Calculated properties

Formula & Symmetry & System & Theory & Remark & Result \\
\hline
clean surface of amorphous HfO$_2$ & - & etch step *HfBr2 + HBr(g) → *HfBr2-Br + H (on 1 O) (HBr splitting its H-Br bond; once the site has reacted with 2 HBr), 1.19 nm² supercell & ωB97M-V//r2SCAN+rVV10 & not checked against measurements; one patch of a glass that a learned potential made; other bonds change too; the product isn't quite the equation's & energy change from the separated reactants to the product -1.82 eV \\
Au$_4$Ca$_3$ & #148 & r2SCAN-relaxed structure & PBEsol + Boltzmann transport with a constant relaxation time & the same calculation in r2SCAN missed its lab check on Hall coefficients for a constant mean free path & 295 K ordinary Hall coeff. (low field, B along a, − for electrons, + for holes) -2.80 ×10⁻¹⁰ m³/C; R$_H$ (ordinary, B → 0, B ∥ c, T = 295 K, negative if electron-like) -5.63 ×10⁻¹⁰ m³/C; orientationally averaged weak-field ordinary Hall coefficient at 295 K -3.74 ×10⁻¹⁰ m³/C \\